Simulation summary

C3Zr5 (P21/m) by r2SCAN meta-GGA => formation energy from the elements -0.81 eV/atom
Cu4O4Ta (C2221) by r2SCAN meta-GGA => formation energy from the elements -1.40 eV/atom
AlLaSr (P2/m) by r2SCAN meta-GGA => formation energy from the elements -0.29 eV/atom
CuMoO3 (P-1) by r2SCAN meta-GGA => formation energy from the elements -1.57 eV/atom
ordered Sn0.75Ge0.25Te (R-3m) by r2SCAN+rVV10 => formation energy from the elements -0.18 eV/atom
Li2Fe2Ru2O9 (P-3c1) by r2SCAN meta-GGA => formation energy from the elements -1.53 eV/atom
Ca4N8Ti3V (P4mm) by r2SCAN meta-GGA => formation energy from the elements -1.56 eV/atom
Mg2ZrCr (P4/nmm) by r2SCAN meta-GGA => formation energy from the elements 0.01 eV/atom
LaN3W2 (Cmmm) by r2SCAN meta-GGA => formation energy from the elements -0.71 eV/atom
TiNb3O6 (R-3) by r2SCAN+U+rVV10 => formation energy from the elements -2.82 eV/atom
La3SnTe2 (P-3m1) by r2SCAN meta-GGA => formation energy from the elements -1.56 eV/atom
N5Ti3V2 (P4/mmm), no spin by r2SCAN meta-GGA => formation energy from the elements -1.62 eV/atom
FeCoIr2 (I-4m2) by r2SCAN meta-GGA => formation energy from the elements -0.02 eV/atom
RuSb6Y3 (P21/c) by r2SCAN+rVV10 => formation energy from the elements -0.84 eV/atom
F2O4Ru2V (Pmn21) by r2SCAN+U => formation energy from the elements -1.87 eV/atom
Ta2W2O9 (C2/m) by r2SCAN+U => formation energy from the elements -2.53 eV/atom